Computed values

When TaCrGaC [P-3m1] is calculated with r2SCAN+rVV10 (remark: doubtful: it includes the strain energy of another functional's geometry), the enthalpy of formation is -0.29 eV per atom.